| compound | symmetry | system | theory | remark | result | observed |
|---|---|---|---|---|---|---|
| GaSb (gallium antimonide) | #119 | (100) face, 10.9 Å thin film | r²SCAN | - | work function 4.5 eV | GaSb (F-43m): work function 4 eV (single crystal, (100) face, p-type) |
| Ga2InBAs4(11-20) surface | #160 | 5.9 Å thin film | HSE03 | doubtful: it includes the strain energy of another functional's geometry | surface energy 0.4 J/m² | - |
| RhY2Si2 | - | (100)-oriented film, approximately 13 Å thick, indexed in the unit cell of the ordered structure | r²SCAN | - | density of states within about 0.2 eV of the Fermi level 0.624 states/eV per atom | - |
| In7GaTe8 | C2 | - | HSE06 | - | calculated widest gap near the Fermi level 0.329 eV; calculated gap between filled and empty levels 0.329 eV | - |
| Sn5Ge5Si2 | Cm | neutral Si vacancy (site 2 of 2), 36-atom cell, from the pure elements | GGA-PBEsol | doubtful: it relaxed to a cell whose proportions differ from the given one's by over 8% | defect formation energy 0.7 eV | - |
| Rh5Cr3 | #38 | - | r²SCAN+rVV10 | - | energy of formation 0.0 eV per atom | - |
| RbSbTe2 | R3m | (11-20) surface, 8.9 Å film | WC | - | ionization potential 4.0 eV | - |
| TiCrAgS4 | #10 | neutral Cr-on-Ti antisite, periodic cell with 28 atoms | r²SCAN+rVV10 | - | net spin moment of the cell 14.05 μB; largest spin moment on one atom 2.791 μB | - |